Computed values

We ran r2SCAN meta-GGA on the (101) surface of tetragonal LaOCl (space group P4/nmm) (14.2 Å film) and found that its surface energy per unit area is 1.0 J m-2.
We ran r²SCAN+rVV10 on CoYSrO₄ (100) (space group I4mm) (7.4 Å thick) (remark: doubtful: it includes the strain energy of another functional's geometry) and found that its surface energy per unit area is 1.5 J m-2.
We ran MACE-MPA-0 (machine-learned potential) on C14 Laves phase Cr₂Hf (101̄0) (13.0 Å thick) and found that its surface energy per unit area is 2.2 J m-2.
We ran GGA-PBEsol on TaCuO₃ (112̄0) (space group R3̄c) (7.8 Å thick) and found that its surface energy per unit area is 1.1 J m-2.
When SnSi₂CGe₂ (112̄0) (space group P3m1) (7.6 Å thick) is calculated with r2SCAN meta-GGA, the surface energy per unit area is 1.2 J m-2.
When the (10-10) surface of GaSn (space group P63/mmc) (15.3 Å film) is calculated with DFT-LDA (remark: doubtful: it includes the strain energy of another functional's geometry), the surface energy per unit area is 0.6 J m-2.
When rock-salt zirconium nitride (110) (space group Fm3̄m) (11.4 Å thick) is calculated with GGA-PBEsol (remark: doubtful: it includes the strain energy of another functional's geometry), the surface energy per unit area is 2.9 J m-2.
We ran PET-OMat-S (machine-learned potential) on ordered Sb₂Se₁.₅Te₁.₅ (010) (space group C2/m) (8.3 Å thick) and found that its surface energy per unit area is 0.2 J m-2.
When ordered In₀.₈Ga₀.₂P₀.₆As₀.₄ (112̄0) (space group R3m) (4.2 Å thick) is calculated with PBE+D3 (remark: doubtful: it includes the strain energy of another functional's geometry), the surface energy per unit area is 0.6 J m-2.
We ran GGA-PBEsol on monoclinic zirconia (100) (space group P2₁/c) (5.1 Å thick) and found that its surface energy per unit area is 1.5 J m-2. As measured, ZrO2 (monoclinic, P21/c) has a mean surface energy of 3.4 J/m² (surface enthalpy, anhydrous surface, averaged over facets, calorimetry on nanoparticles).
When ordered AlP₀.₇₅As₀.₂₅ (010) (space group Cm) (5.9 Å thick) is calculated with GGA-PBEsol, the surface energy per unit area is 1.0 J m-2.
When the (010) surface of BeZnSTe (space group Cm) (9.7 Å film) is calculated with GGA-PBEsol, the surface energy per unit area is 0.3 J m-2.
We ran PET-OMAD-S (machine-learned potential) on the (001) surface of tetragonal LaC2 (space group I4/mmm) (6.5 Å film) and found that its surface energy per unit area is 0.7 J m-2.
When the (001) surface of palladium diselenide (PdSe₂) (space group Pa3̄) (9.4 Å thick) is calculated with r2SCAN meta-GGA, the surface energy per unit area is 0.3 J m-2.
When wurtzite cadmium telluride (101̄0) (15.9 Å thick) is calculated with r²SCAN+D4 (remark: doubtful: it includes the strain energy of another functional's geometry), the surface energy per unit area is 0.3 J m-2.
When the (110) surface of BaSrO2 (space group P4/mmm) (10.9 Å film) is calculated with SevenNet-l3i5 (machine-learned potential), the surface energy per unit area is 0.3 J m-2.
When the (11-20) surface of TiWTaC3 (space group P3m1) (9.2 Å film) is calculated with GGA-PBE (remark: doubtful: it includes the strain energy of another functional's geometry), the surface energy per unit area is 3.0 J m-2.
When VTa₂C₃ (001) (space group Immm) (13.8 Å thick) is calculated with PET-OMat-S (machine-learned potential), the surface energy per unit area is 2.9 J m-2.
When ordered W₀.₅Mo₀.₅ (100) (space group Cmmm) (7.8 Å thick) is calculated with GGA-PBE (remark: doubtful: it includes the strain energy of another functional's geometry), the surface energy per unit area is 3.9 J m-2.
We ran GGA-PBE on the (111) surface of potassium (K) (space group Im3̄m) (12.2 Å thick) and found that its surface energy per unit area is 0.1 J m-2. Experiment gives K (Im-3m) a mean surface energy of 0.12 J/m².
We ran GGA-PBE on the (110) surface of Sc2Ta2GaAs (space group F222) (9.1 Å film) and found that its surface energy per unit area is 1.6 J m-2.
We ran revPBE on the (010) surface of titanium monosilicide (TiSi) (space group Cmmm) (6.2 Å thick) and found that its surface energy per unit area is 1.1 J m-2.
When fcc copper (001) (5.3 Å thick) is calculated with GGA-PBEsol, the surface energy per unit area is 1.8 J m-2. In the lab, Cu (Fm-3m) shows a mean surface energy of 1.725 J/m².
When SnGaCa₂ (010) (space group Amm2) (4.5 Å thick) is calculated with DFT-LDA (remark: doubtful: it includes the strain energy of another functional's geometry), the surface energy per unit area is 0.9 J m-2.